| crystal | symmetry | case | functional | remark | result |
|---|---|---|---|---|---|
| La2PdNi3As4 | P-4m2 | neutral vacancy on the lanthanum sublattice (V_La), cell size N_atoms = 30 | DFT-PBEsol | - | DOS within ~0.4 eV of E_F 0.554 states/eV per atom |
| CaPd6Cu6 | C2/m | neutral vacancy on the copper sublattice (V_Cu) (site 2 of 2), cell size N_atoms = 26 | r²SCAN+SOC | - | DOS within ~0.4 eV of E_F 0.419 states/eV per atom |
| Pt3B | P6322 | oxygen replacing boron (O_B), 1 out of 6 | rSCAN | - | DOS within ~0.4 eV of E_F 0.545 states/eV per atom |
| Sr2CoOsO6 | I4/m | - | DFT-r2SCAN | - | DOS within ~0.4 eV of E_F 0.546 states/eV per atom; spin polarization near E_F 23.21 %; largest local spin magnetic moment μ_spin 2.788 Bohr magnetons |
| PtAu2Sn3 | R-3c | indium replacing tin (In_Sn), 1 out of 12 | HSE03 | - | DOS within ~0.4 eV of E_F 0.320 states/eV per atom |
| Fe2Ni3Cu | P4/mmm | - | GAM | - | DOS within ~0.4 eV of E_F 0.789 states/eV per atom; spin polarization near E_F -62.06 %; largest local spin magnetic moment μ_spin 2.817 Bohr magnetons |
| Ta2Ni4AlGe5 | I4/mmm | - | optB88-vdW | - | DOS within ~0.4 eV of E_F 0.472 states/eV per atom |
| Y6RhIn2 | P-62m | - | r²SCAN+rVV10 | - | DOS within ~0.4 eV of E_F 1.235 states/eV per atom |
| 2H-TaSe2 | P63/mmc | Sb substituting for Ta, 1 in 8 | r²SCAN+D3(BJ) | doubtful: the cells may differ in a second way, such as a distortion that only some of them made, so their differences needn't come from the stated change | DOS within ~0.4 eV of E_F 0.513 states/eV per atom |
| Nb11AsTe4 | Cm | - | DFT-HSE06 | - | DOS within ~0.4 eV of E_F 0.437 states/eV per atom |
| Y2PtSi3 | P6/mmm | Sb substituting for Si, 1 in 12 | r²SCAN-L | - | DOS within ~0.4 eV of E_F 0.325 states/eV per atom |
| CsCl-type RhIn | - | nickel replacing rhodium (Ni_Rh), dopant: Ni, 6.25% | optB88-vdW | - | DOS within ~0.4 eV of E_F 0.533 states/eV per atom |
| Sn2Si5C | Pm | - | DFT-HSE06 | - | DOS within ~0.4 eV of E_F 0.056 states/eV per atom |
| Ti8C3P2N3 | P-3m1 | - | DFT-PBEsol | - | DOS within ~0.4 eV of E_F 0.340 states/eV per atom |
| filled β-Mn-type Mo3Pd2N | - | - | DFT-HSE06 | - | DOS within ~0.4 eV of E_F 0.373 states/eV per atom |
| Zr2CuGe4 | Cmcm | Al substituting for Ge (site 2 of 4), 6.25% Al | DFT-HSE06 | - | DOS within ~0.4 eV of E_F 0.275 states/eV per atom |
| MgRh3In2 | P4/mmm | - | DFT-PBEsol | - | DOS within ~0.4 eV of E_F 0.289 states/eV per atom |
| Ru2NiAgAl6 | Amm2 | neutral nickel-on-ruthenium antisite defect (Ni_Ru) (next to 9 Al, 1 Ni and 4 Ru), cell size N_atoms = 30 | optB86b-vdW | - | DOS within ~0.4 eV of E_F 0.298 states/eV per atom |
| Nb4GaC3 | P63/mmc | phosphorus replacing carbon (P_C) (site 1 of 2), dopant: P, 16.7% | DFT (LDA) | - | DOS within ~0.4 eV of E_F 0.399 states/eV per atom |
| La4Rh | I41/amd | calcium replacing lanthanum (Ca_La), 1 out of 24 | DFT-r2SCAN | - | DOS within ~0.4 eV of E_F 1.158 states/eV per atom |
| Cu3Au-type MnPt3 | - | gallium replacing manganese (Ga_Mn), 1 out of 8 | DFT-r2SCAN | - | DOS within ~0.4 eV of E_F 0.678 states/eV per atom; spin polarization near E_F 12.42 %; total spin moment per cell 31.22 Bohr magnetons; largest local spin magnetic moment μ_spin 4.134 Bohr magnetons |
| NiZn2Al6 | P31m | neutral Zn vacancy, 27-atom cell | DFT-r2SCAN | - | DOS within ~0.4 eV of E_F 0.347 states/eV per atom |
| TiMoAl6 | P4/mmm | neutral vacancy on the titanium sublattice (V_Ti), cell size N_atoms = 32 | DFT-PBEsol | - | DOS within ~0.4 eV of E_F 0.430 states/eV per atom |
| Y2RuIn3 | P63/mmc | neutral Ru interstitial, 36-atom cell | DFT-r2SCAN | - | DOS within ~0.4 eV of E_F 0.525 states/eV per atom |